Simulation summary

Formula; Space group; Method; Vibrational free energy at 50 K [meV/atom]; Vibrational free energy at 100 K [meV/atom]; Vibrational free energy at 200 K [meV/atom]; Vibrational free energy at 298 K [meV/atom]; Vibrational free energy at 600 K [meV/atom]; Vibrational free energy at 1000 K [meV/atom]
V₅Ge₃B; P6₃/mcm; DFT (r2SCAN); 50; 49; 38; 19; -80; -269
TlVO₂(SO₄)·3H₂O; P2₁; DFT (r2SCAN); 157; 155; 146; 131; 58; -83
Nb₃Au₂; I4/mmm; DFT (r2SCAN); 26; 21; -1; -34; -179; -431
Y₃Co₂Ge₃; Cmcm; DFT (r2SCAN); 29; 26; 7; -23; -158; -397
HgSnS; P2₁/m; r²SCAN+rVV10; 17; 7; -28; -74; -260; -567
alpha-Cs2CdI4; P21/m; r²SCAN+rVV10; 7; -7; -51; -108; -326; -676
sodium tricyanomelaminate trihydrate; P-62c; r²SCAN+rVV10; 158; 157; 149; 136; 71; -59
YbHCl; P4/nmm; DFT (r2SCAN); 76; 72; 56; 32; -76; -271
Ca3Cr3N5; P-1; DFT (r2SCAN); 61; 59; 50; 33; -57; -233
Li3Ni2SbO6; C2/m; r²SCAN+U; 67; 66; 59; 45; -35; -196
NbFeRuAl; F-43m; DFT (r2SCAN); 45; 43; 33; 12; -91; -286
HfPdGa; P-62c; DFT (r2SCAN); 25; 20; -2; -36; -183; -438